DFT results

Formula & Symmetry & Theory & Transport spin polarization P$_t$ [%] \\
\hline
RbNiUSe3 & Cmcm & r2SCAN+rVV10 & 100 \\